Calculated properties

- monoclinic ordered Sr0.6Ca0.4O in C2/m: r²SCAN volume 15.8 Å³/atom
- monoclinic Fe2O(AsO4) in P21/c: r²SCAN+U computed least direct gap 1.11 eV
- tetragonal Cr6PdGa4 in P4/mmm, u: 4.9, double counting: fixed, bands: pbesol, kelvin: 600: PBEsol+DMFT at 600 K with U = 4.9 eV and a fixed double counting magnetic ions' share of the states at the poorer edge of the gap by DMFT, taken as 0 if there is no gap or a wide band sets it 0.00 %
- trigonal InIrTe in P3m1: r²SCAN+rVV10 formation energy 0.00 eV/atom
- orthorhombic InSbSe3 in Fdd2: r²SCAN+rVV10 density 5.62 g/cm³, cohesive energy 3.19 eV/atom; vs observed: InSbSe3 (α, orthorhombic): density 6.16 g/cm³
- rhombohedral MgAl2SbAsSe4 in R-3m: vdW-DF3-opt2 net magnetic moment 0.00 μB/atom
- hexagonal Ge2VN4 in P63/mmc: r²SCAN (remark: the magnetic order is undecided) net magnetic moment 0.14 μB/atom
- cubic As2Te6 in I213, spin-unpolarized: r²SCAN+rVV10 formation energy 0.18 eV/atom
- monoclinic V3O7 in C2/c: r²SCAN+U gain of a spin spiral over the lowest collinear order 0.0 meV per magnetic atom, angle from collinear of the spiral's nearest spins that turn 0.00 °, twist of the spin spiral 0 ° per nm
- monoclinic NdTm4OsTe4 in Cm, compare: mixture: LDA (remark: 4f levels left out) volume in LDA 26.66 Å³ per atom, formation energy in LDA -1.070 eV per atom
- trigonal Nb6Mn6ZnGaSi4 in P3, (0001) facet: r²SCAN surface energy 2.29 J/m2
- orthorhombic Y5Pt3 in Amm2, spin-unpolarized: r²SCAN volume 25.4 Å³/atom
- monoclinic CaSn2Se4F2 in C2/m: r²SCAN volume 24.4 Å³/atom
- orthorhombic NdCoIn2 in Pmma, double counting: fixed, bands: r2scan, kelvin: 600: r²SCAN+DMFT at 600 K with a fixed double counting, paramagnetic (remark: 4f levels left out; 4f moments left out) paramagnet's gap by DMFT 0.0 eV, paramagnet's largest lasting local moment along one axis by DMFT 0.73 μB, largest instantaneous local moment along one axis by DMFT 1.57 μB
- TiW2Ni in Pmmm: r²SCAN net magnetic moment 0.00 μB/atom
- Ta5Co2C5 in I4/mmm: r²SCAN volume 11.2 Å³/atom
- trigonal Sr2CdO3 in P-3m1, (01-13) facet: r²SCAN+rVV10 surface energy 1.00 J/m2
- monoclinic ErZrSbO5 in P21/c: r²SCAN (remark: 4f moments left out) net magnetic moment 0.00 μB/atom
- monoclinic Mg3VN2Se2 in P21/c: r²SCAN+rVV10 volume 16.3 Å³/atom
- rhombohedral Y2Fe3Ru in R-3m, (21-31) facet: r²SCAN work function 3.21 eV
- monoclinic Al2WO5 in C2/m: r²SCAN formation energy -2.79 eV/atom
- triclinic Cu3Si4CO12F2 in P-1: r²SCAN+U+rVV10 (remark: the magnetic order is undecided) net magnetic moment 0.14 μB/atom
- GdB2C in P42/mbc: r²SCAN (remark: the magnetic order is undecided) net magnetic moment 0.00 μB/atom
- tetragonal AgCu2AsS4 in I-4: r²SCAN density 4.65 g/cm³, energy above competing phases 48 meV/atom, cohesive energy 3.38 eV/atom
- FePd6Au in P4/mmm, (100) surface: r²SCAN surface energy 1.69 J/m2
- rhombohedral CaMg2VO4 in R-3m: r²SCAN+U gain of a spin spiral over the lowest collinear order 8.2 meV per magnetic atom, twist of the spin spiral 388 ° per nm, period of the spin spiral 9 Å, angle from collinear of the spiral's nearest spins that turn 60 °
- monoclinic Nb3N2 in C2/m: r²SCAN density 8.23 g/cm³, energy above competing phases 55 meV/atom, cohesive energy 6.89 eV/atom, states at Fermi level 0.42 per eV per atom
- hexagonal NbFe2AlC2 in P63/mmc, double counting: fixed, bands: pbesol, kelvin: 600: PBEsol+DMFT at 600 K with a fixed double counting magnetic ions' share of the states at the poorer edge of the gap by DMFT, taken as 0 if there is no gap or a wide band sets it 0.00 %
- cubic Co10SnB3 in Fm-3m: r²SCAN formation energy -0.04 eV/atom
- monoclinic CaBe(CO3)2 in C2/c: HSE computed least direct gap 7.13 eV
- hexagonal Hf3GeC2 in P63/mmc: r²SCAN formation energy -0.98 eV/atom
- tetragonal Na4SnO4 in P-421c: r²SCAN bulk modulus 51 GPa